Crystal & Space group & System & Theory & Remark & Result & observed \\
\hline
Ta$_2$NbW$_4$ & #8 & - & hybrid DFT (HSE06) & - & average DOS within approximately ±0.4 eV of the Fermi level 0.557 states/eV per atom & - \\
La$_4$GeSb(100) surface & #11 & film 12.2 angstroms in thickness & r²SCAN+SOC & - & calculated energy band gap 0.00 eV & - \\
MnCo$_3$Al$_2$ & #123 & Hg-on-Al substitution (Hg$_\text{Al}$), site fraction 1/8 & DFT (PBEsol) & - & energy of substitution 2.69 eV & - \\
ordered MoS$_{0.5}$Te$_{1.5}$ & #31 & free-standing 2D crystal, 2 ML & DFT (LDA) & doubtful & ionization potential 4.52 eV & - \\
Sr$_4$Sn$_2$Bi$_5$(001) surface & #10 & film 9.9 angstroms in thickness & DFT (PBEsol) & - & surface energy 0.50 J m-2 & - \\
Hf$_3$Zn$_2$(101) surface & #123 & film 9.5 angstroms in thickness & HISS & doubtful: it includes the strain energy of another functional's geometry & surface energy 2.07 J m-2 & - \\
1T-VSe2 & P-3m1 & Cd substituting for V, 1 in 9 & HSE06+D3(BJ) & doubtful & net μ$_{spin}$ per cell 8.672 μ_B & - \\
ordered W$_{0.75}$Mo$_{0.25}$S$_{1.25}$Te$_{0.75}$ & #6 & neutral Te vacancy defect (Vac$_\text{Te}$) (site 2 of 3), relative to the pure elements, supercell of 24 atoms & r²SCAN+rVV10 & - & E$_f$ 2.22 eV & - \\
Sc3VRu4 & P4/mmm & Mg substituting for Sc (14-fold site), 1 in 12 & r²SCAN+SOC & - & average DOS within approximately ±0.4 eV of the Fermi level 0.592 states/eV per atom & - \\
LiInPb$_2$O$_6$ & #146 & neutral Pb vacancy defect (Vac$_\text{Pb}$) (site 2 of 2), relative to the pure elements, supercell of 30 atoms & AM05 & doubtful: it includes the strain energy of another functional's geometry & E$_f$ 8.42 eV & - \\
Ta$_3$MoSi$_2$ & #42 & neutral Si-on-Mo antisite (Si$_\text{Mo}$), supercell size: 36 atoms & BEEF-vdW & - & average DOS within approximately ±0.4 eV of the Fermi level 0.659 states/eV per atom & - \\
ilmenite-type nickel titanate & - & N-on-O substitution (N$_\text{O}$), site fraction 1/24 & hybrid DFT (HSE06) & not the ground state; doubtful & calculated max. energy gap near E$_F$ 1.591 eV & - \\
wurtzite beryllium oxide & #186 & P-on-O substitution (P$_\text{O}$), site fraction 1/36 & DFT (r2SCAN) & - & unit-cell edge length a 2.716 Å; cell length c 4.425 Å; average nearest-neighbor distance at the 4-coordinate dopant site 1.971 Å; change in cell volume per atom 3.164 % & - \\
SrRhAuGa$_2$ & #129 & - & PET-MAD-S 1.6 (machine-learned potential) & - & G$_{VRH}$ 33.04 GPa; Hill-averaged Young's modulus 87.54 GPa; elastic constant C$_{11}$ 136.8 GPa; elastic constant C$_{12}$ 53.47 GPa; elastic constant C$_{13}$ 65.82 GPa; elastic constant C$_{33}$ 107.2 GPa & - \\
Hf3S2SeTe3 & Cm & sheet, 1 layer & TM & - & E$_{vac}$ − E$_F$ 4.79 eV & - \\
TiSn$_3$S$_7$Se & #6 & free-standing 2D crystal, layer number N = 1 & HSE06+D3 & - & cleavage energy 0.22 J m-2 & - \\
diamond (carbon) & - & (111) surface plane, H-terminated 4.1 Å slab & hybrid DFT (HSE06) & - & calculated energy band gap 3.89 eV & C (diamond, Fd-3m): band gap = 5.47 eV (undoped) \\
Ba$_5$Sb$_3$ & #193 & neutral Ba vacancy defect (Vac$_\text{Ba}$) (14-fold site), supercell size: 32 atoms, chemical potential limit: Sb-rich & MACE-MPA-0 (machine-learned potential) & - & E$_f$ -1.09 eV & - \\
Ba$_3$MgAg$_2$ & #123 & Au-on-Ag substitution (Au$_\text{Ag}$), site fraction 1/8 & r²SCAN+SOC & - & average DOS within approximately ±0.4 eV of the Fermi level 0.856 states/eV per atom & - \\
Sr4PBiO & I4mm & Sb substituting for Bi, 1 in 5 & WC & doubtful: it includes the strain energy of another functional's geometry & energy of substitution -0.31 eV & - \\
C40 chromium disilicide & - & Y-on-Cr substitution (Y$_\text{Cr}$), 11.1% Y substitution & DFT (PBEsol) & doubtful: the moment doesn't fit the electron count, so bands are partly filled on this k-mesh & net μ$_{spin}$ per cell 0.777 μ_B; largest on-site spin moment 0.146 μ_B & - \\
Zr$_2$TiPt$_4$Si$_4$ & #71 & - & DFT (r2SCAN) & - & formation energy from the elements -0.99 eV per atom & - \\
VPt$_7$ & #139 & - & DFT (r2SCAN) & - & average DOS within approximately ±0.2 eV of the Fermi level 1.169 states/eV per atom; near-E$_F$ spin polarization 28.02 %; largest on-site spin moment 1.478 μ_B & - \\
Mg6AuGa & I4/mmm & (100) surface, 9.8 Å film & DFT (r2SCAN) & - & surface energy 0.67 J m-2 & - \\